Simulation summary

We ran PBE0-D3(BJ)//ωB97X-D3(BJ) on the gas-phase dissociative ionization e⁻ + ZrCl2(NEtMe) → ZrCl2⁺ + NEtMe + 2 e⁻ (remark: not checked against measurements) and found that its thermodynamic threshold energy at 0 K is 11.22 eV.

When an O atom (bonded to 2 In and 1 Ga; to 2 In, 1 Ga and 1 Zn without the defect; 3.25 Å from the defect) at interstitial H (charge -1; as a hydroxyl; nearest metals Ga at 2.4 Å, In at 2.7 Å, Ga at 2.7 Å, In at 2.9 Å and Ga at 3.2 Å) in amorphous InGaZnO$_{4}$ generated with a cooling rate of 3 K/ps is calculated with DFT-r2SCAN (remark: such values missed their lab check; a learned potential made the glass; it may ionize in a larger cell; metals trap two of the electrons, and in HSE06 such forms are almost never as stable as charge +1), the C_Q(¹⁷O) is 4.67 MHz and the quadrupolar asymmetry parameter η$_{Q}$ is 0.73.

We ran HSE06-D3//r²SCAN+rVV10 on B$_{2}$H$_{6}$(ads) on Si$_{0.5}$Ge$_{0.5}$(100)-(2×1)-H, with two H per dimer, one on each atom (undissociated, 0.82 molecules/nm²) (remark: not checked against measurements; one random arrangement of the alloy) and found that its E$_{slab}$+ads − E$_{slab}$ − E$_{ads}$,free is -0.27 eV.

When surface decomposition of OSiO* to SiO* + O* on the Si termination of Mo$_{3}$Si(110) is calculated with harmonic transition-state theory on r²SCAN+rVV10//rev-vdW-DF2 (remark: the same calculation in rev-vdW-DF2 missed its lab check on barriers), the decadic logarithm of the forward rate coefficient in s⁻¹ at 200 °C is 2.2, the decadic logarithm of the forward rate coefficient in s⁻¹ at 300 °C is 4.1, the decadic logarithm of the forward rate coefficient in s⁻¹ at 400 °C is 5.4 and the lg(k$_{rev}$/s⁻¹) at 300 °C, site-normalised, unit coverages is 8.5.

We ran ωB97M-V//ωB97X-D3(BJ) on the gas-phase dissociation Ru(PhEt)(cod)⁺ → Ru(PhEt) + cod⁺ (PhEt: ethylbenzene, cod: 1,5-cyclooctadiene) (remark: not checked against measurements; the double hybrid and the other functionals disagree) and found that its D(0 K) is 6.15 eV.

We ran harmonic transition-state theory on optB88-vdW//rev-vdW-DF2 on the splitting of surface-bound N$_{2}$H$_{4}$ into 2 surface-bound NH$_{2}$ fragments on molybdenum(110) with a pre-existing chlorine coverage of 8.9 atoms per nm² (in-plane cell area 1.12 nm²) (remark: the same calculation in rev-vdW-DF2 missed its lab check on clean surfaces' barriers; the layer rearranges into a higher form than its reference, and a lower one may exist) and found that its decadic logarithm of the forward rate coefficient in s⁻¹ at 200 °C is 6.8, its decadic logarithm of the forward rate coefficient in s⁻¹ at 300 °C is 8.0, its decadic logarithm of the forward rate coefficient in s⁻¹ at 400 °C is 8.8 and its lg(k$_{rev}$/s⁻¹) at 300 °C, site-normalised, unit coverages is -8.1.

We ran DFT-r2SCAN on an O atom (bonded to 1 Ga and 2 Zn at 1.83 to 1.97 Å) in non-crystalline In–Ga–Zn oxide with [In]:[Ga]:[Zn] = 1:3:6 (no defects, quench #1) (remark: such values missed their lab check; a learned potential made the glass) and found that its C_Q(¹⁷O) is 5.13 MHz and its quadrupolar asymmetry parameter η$_{Q}$ is 0.53.

When the reaction MoCl5 → MoCl4* + Cl* on clean (111) surface of iridium (A = 1.02 nm² per cell) is calculated with rev-vdW-DF2//r²SCAN+rVV10 (remark: r2SCAN+rVV10 missed its lab check on barriers), the activation energy from the adsorbed state is 0.18 eV and the ΔE‡ relative to the separated reactants is -3.30 eV.

We ran PBEsol (partly with r²SCAN force constants) + T-matrix and Boltzmann transport on a H substitutional on O ($\mathrm{H_{O}}$) in monoclinic gallium oxide (3-coordinated O site next to two Ga_tet, net charge +1, free-carrier scattering not included, orientational average) (remark: the same calculation in r2SCAN missed its lab check on dopants that give free carriers; the defect's scattering is probably a little low) and found that its n$_{defect}$ for a 10% reduction in κ$_{L}$ at 300 K is 1.1e+20 cm⁻³.

When P_Se point defect in a free-standing Cairo-pentagonal PdSe$_{2}$ monolayer is calculated with DFT-HSE06 (remark: such sites, shapes and spins missed their lab check), the N_↑ − N_↓ (q = -1) is 0.0 μB, the nearest-neighbor P–Se distance in charge state -1 is 2.31 Å and the Q$_{B}$(P) at q = -1 is 0.10 e.

We ran RPBE//rev-vdW-DF2 on adsorbed PF$_{3}$ on the (211) surface of rhodium (in-plane cell area 1.07 nm²) and found that its mean adsorption energy per adsorbate at 6.6 per nm² (negative values mean binding) is -0.37 eV.

When P-segregated Mo(001)/TiN(001) coincidence interface (Mo-site substitutional solute 1.8 Å off the interface plane, 1 solute per 0.79 nm², 8:9 surface-cell ratio, 45° in-plane rotation, TiN under -0.7% and -0.7% strain) is calculated with DFT-r2SCAN (remark: not checked against measurements; an idealized interface, with no sites tried inside the TiN), the impurity segregation energy with respect to the substitutional position in bulk Mo (negative = attractive) is -2.61 eV.

When perovskite-phase SrTiO$_{3}$ with Hf occupying 1 of the Ti sites in 4 formula units ((111) film biaxially strained by +2%, P1 structure, pseudo-cubic cell with a ≤ b ≤ c) is calculated with PBEsol on r²SCAN+rVV10 geometries (remark: this method missed its lab check; for one orientation of the dopants), the optical dielectric constant along the a axis is 5.44, the electronic dielectric constant ε$_{∞}$ along b is 5.48 and the high-frequency relative permittivity parallel to the c axis is 5.37.

When an N atom (bonded to H, C and Si, and to Al of the surface; one of 2 alike) of intact adsorbed SiH2(NHtBu)2 on bare α-Al2O3(0001) (coverage 0.73 per nm²) is calculated with r²SCAN+rVV10 (remark: partly dissociated, with a bond stretched by over 18%; a bond of the surface opens), the nitrogen–hydrogen bond length is 1.02 Å, the nitrogen–carbon bond length is 1.50 Å, the nitrogen–silicon bond length is 2.03 Å, the adsorbate–substrate bond distance d(N–Al) is 1.88 Å and the perpendicular height above the outermost heavy atom of the adsorbate-free substrate is 2.3 Å.

When the reaction O-WF5* + Si2H6 → O-WHF4* + SiH2(SiH3)F (ligand swap with a co-reactant; following O-H* + WF6 → O-WF5* + HF; the grafted W is bonded to one O of the surface) on α-cristobalite SiO$_{2}$(101) with 4.9 Q3 silanols (single Si-OH) per nm² (A = 1.63 nm² per surface cell) is calculated with transition-state theory on HSE06-D3(BJ)//r²SCAN+rVV10 (remark: not checked against measurements), the log10(k/s⁻¹) from the adsorbed state at 300 °C is 1.3 and the log10(k/s⁻¹) from the adsorbed state at 400 °C is 2.8.

When a Ca substitutional on Ga ($\mathrm{Ca_{Ga}}$) in wurtzite gallium nitride is calculated with DFT-HSE06 (remark: a charge may not be stable; a lower state may be missing; not checked against measurements), the E$_{ZPL}$ (electron capture, initial charge 0) is 2.80 eV, the Franck-Condon shift d$_{FC}$ for capture of an electron by a center of charge 0 is 0.55 eV, the mean phonon energy ħω for electron capture at q = 0 is 57 meV, the Huang–Rhys factor S (lower bound, electron capture, q = 0) is 9.6, the classical ΔE$_{b}$ for nonradiative electron capture at charge 0 is 2.32 eV and the vertical emission energy for radiative electron capture by the 0 state is 2.25 eV.

We ran rev-vdW-DF2 on r²SCAN+rVV10 geometries on the reaction Si-O + HF → Si-F + H-O of one molecule with one Si-O bond in carbon-doped oxide (SiCOH) with one CH3 for every three Si (amorphous Si$_{30}$C$_{10}$O$_{55}$H$_{30}$ model) (one typical bond, r = 1.6 Å, θ(Si–O–Si) = 164°, nearest neighbors of attacked Si: 4 O, of leaving O: 2 Si) (remark: barely checked against measurements; the glass is a bond-switching model; probably about 0.2 eV too low, to judge by coupled cluster on molecules; the highest of 2 saddles; a higher saddle may lie on the way) and found that its energy of the transition state with respect to the separated reactants (free molecule and glass) is 0.96 eV and its transition-state energy above the molecule's lowest state beside the bond is 1.35 eV.

We ran r²SCAN+rVV10 on wurtzite AlN:Y with 25% cation substitution and Y columns running along the c axis (σ = 0, Al$_{36}$Y$_{12}$N$_{48}$ supercell, monodomain) (remark: this method missed its lab check) and found that its piezoelectric charge constant d33 is 9.3 pm/V, its piezoelectric charge constant d31 is -4.0 pm/V, its piezoelectric charge constant d15 is -4.8 pm/V and its effective piezoelectric coefficient d33,f of a clamped film along c is 6.35 pm/V.

When HfO$_{2}$:Si in the polar orthorhombic phase at 12.5% cation substitution, the dopants filling adjacent (100) cation planes in turn (stress-free Hf$_{28}$Si$_{4}$O$_{64}$ cell, monodomain, 1 = long axis, 3 = polarization direction with fluorite as the nonpolar reference) is calculated with DFT-HSE06 (remark: not checked against measurements), the piezoelectric charge constant d33 is -1.4 pm/V, the piezoelectric charge constant d31 is -4.7 pm/V, the piezoelectric charge constant d32 is -0.9 pm/V, the piezoelectric charge constant d15 is -4.3 pm/V, the piezoelectric charge constant d24 is 7.4 pm/V and the effective piezoelectric coefficient d33,f of a clamped film along c is -2.89 pm/V.

We ran r²SCAN-D4//ωB97X-D3(BJ) on the gas-phase dissociative ionization e⁻ + MoOBr4 → MoOBr3⁺ + Br + 2 e⁻ (remark: not checked against measurements) and found that its thermodynamic threshold energy at 0 K is 9.76 eV.

When Zr3Au2Al [Fd-3m] (r2SCAN structure) is calculated with HSE06 + Boltzmann transport with a constant relaxation time (remark: the same calculation in r2SCAN missed its lab check on Hall coefficients for a constant mean free path), the ordinary Hall coefficient for ω$_{cτ}$ ≪ 1 at 295 K (R$_{H}$ < 0 for electrons) is 17.6 ×10⁻¹⁰ m³/C.

We ran DFT-PBEsol on antipolar orthorhombic (Pbca) ZrO2 with Sr on 6.25% of the cation sites and compensating vacancies on 3.12% of the O sites, with the dopants filling adjacent cation planes in turn, normal to the polar phase's c axis (Zr$_{30}$Sr$_{2}$O$_{62}$ supercell, zero stress) (remark: not checked against measurements) and found that its smallest of the three pseudocubic lattice parameters is 5.050 Å, its b$_{pc}$ (a$_{pc}$ ≤ b$_{pc}$ ≤ c$_{pc}$) is 5.123 Å and its pseudocubic long-axis length is 5.258 Å.

We ran DFT (LDA) on magnesium- and silicon-codoped wurtzite AlN, with 16.7% and 16.7% of cation sites occupied, respectively (zero stress, single Al$_{32}$Mg$_{8}$Si$_{8}$N$_{48}$ SQS, lowest-energy unconstrained switching path found, 48 f.u. reversed) (remark: not checked against measurements) and found that its activation barrier for ferroelectric switching is 83.4 meV per formula unit.

We ran collision theory for hard spheres 5 Å across on the oxidative addition of HCl to Ir(acac)(CO) to form IrH(acac)Cl(CO) in the gas phase (acac: acetylacetonate) (remark: not checked against measurements; no saddle was found, and the real rate may be far lower; may be far slower at low pressure) and found that its decadic logarithm of an upper limit on the reaction rate constant in cm³ per molecule per second at 100 °C in the high-pressure limit is -9.4, its decadic logarithm of an upper limit on the reaction rate constant in cm³ per molecule per second at 200 °C in the high-pressure limit is -9.4, its decadic logarithm of an upper limit on the reaction rate constant in cm³ per molecule per second at 300 °C in the high-pressure limit is -9.3 and its decadic logarithm of an upper limit on the reaction rate constant in cm³ per molecule per second at 400 °C in the high-pressure limit is -9.3.

When Ti(N(CH3)2) adsorbed on Si/Ti-terminated C54-TiSi2(131) (axes a < b < c) is calculated with RPBE//rev-vdW-DF2 (remark: the same calculation in rev-vdW-DF2 missed its lab check), the formation energy relative to Ti(s), CH$_{4}$(g), NH$_{3}$(g) and H$_{2}$(g) is 1.43 eV.

When individual Na atom on a free-standing 1H-WS$_{2}$ membrane with a defect cut from its upper face by removing one W and three S atoms bonded to it is calculated with r²SCAN+rVV10 (remark: this method missed its lab check), the E$_{ads}$ at the most favorable site, referenced to the isolated atom, positive for binding is 2.44 eV, the saddle-point energy for permeation relative to the free atom is -0.73 eV, the E$_{f}$ at the lowest-energy site (μ_Na = bulk Na) is -1.31 eV, the transition-state energy for passing through the sheet, relative to bulk Na is 0.40 eV, the energy change from an adatom on the pristine sheet to the most stable site is -1.40 eV and the transition-state energy of through-layer migration, adatom on the pristine layer as reference is 0.31 eV.

We ran r²SCAN-D4//ωB97X-D3(BJ) on the gas-phase electron-impact dissociative ionization e + TaCl$_{5}$(AsH$_{3}$) → TaCl$_{4}$(AsH$_{3}$)⁺ + Cl + 2e (remark: not checked against measurements) and found that its thermodynamic threshold energy at 0 K is 10.48 eV.

We ran r²SCAN+rVV10 with PBEsol's Born charges and ε∞ on the rutile phase of TiO$_{2}$ ((110) film at +0.5% biaxial strain, space group Imma, the ideal rutile cell's axes a ≤ b, single domain at 0 K and fixed strain) (remark: this method missed its lab check; its symmetry isn't settled; undoped rutile TiO2 comes out much too soft) and found that its out-of-plane dielectric constant between fields of ±1 MV/cm is 171, its induced out-of-plane polarisation at a field of 1 MV/cm is 15.06 μC/cm² and its energy density ∫E dP on charging to 1 MV/cm along the surface normal is 6.69 J/cm³.

We ran rev-vdW-DF2//r²SCAN+rVV10 on the reaction [C4H9O3P]H* + Mo(NtBu)2(NMe2)2 → [C4H9O3P]Mo(NtBu)2(NMe2)* + HNMe2 (Mo(NtBu)2(NMe2)2 = bis(tert-butylimido)bis(dimethylamido)molybdenum) at a full inhibitor layer of butylphosphonic acid (bound by BuPO3H2 → PC4H10O3* + ½ H2; 5.6 per nm²), less one molecule per cell, on clean (100) surface of TiN (A = 1.78 nm² per cell) (remark: not checked against measurements; from a constrained structure, not a true saddle) and found that its ΔE‡ relative to the separated reactants is 4.23 eV and its activation energy from the adsorbed state is 4.88 eV.

We ran PBEsol (partly with r²SCAN force constants) + T-matrix and Boltzmann transport on a Pt substitutional on Al ($\mathrm{Pt_{Al}}$) in wurtzite aluminum nitride [P6$_{3}$mc] (charge state -3, off-center Pt, free-carrier scattering neglected, defect concentration 1×10²⁰ cm⁻³) (remark: the same calculation in r2SCAN missed its lab check on dopants that give free carriers) and found that its average mass-only phonon-defect scattering rate at 2 THz is 11 ns⁻¹, its average mass-only phonon-defect scattering rate at 3 THz is 270 ns⁻¹, its average mass-only phonon-defect scattering rate at 4 THz is 380 ns⁻¹, its average mass-only phonon-defect scattering rate at 6 THz is 70 ns⁻¹, its average mass-only phonon-defect scattering rate at 8 THz is 65 ns⁻¹ and its average mass-only phonon-defect scattering rate at 12 THz is 73 ns⁻¹.

When the reaction Mg(NH2)* + Cl* → Mg vacancy + MgCl(NH2)(g) at a top Mg atom (originally bonded to 5 Cl) on MgCl$_{2}$(10$\bar{1}$4) (surface area of 1.56 nm² per cell) is calculated with HSE06-D3(BJ)//r²SCAN+rVV10 (remark: not checked against measurements), the desorption energy of the volatile etch product is 3.97 eV.

We ran rev-vdW-DF2 on the reaction SiIN(C(CH3)(NCH(CH3)2))(CH(CH3)2)* → SiN(C(CH3)(NCH(CH3)2))(CH(CH3)2)* + I* on Si-terminated NiSi2(111) (remark: this method missed its lab check) and found that its transition-state energy relative to the adsorbed reactant is 0.31 eV.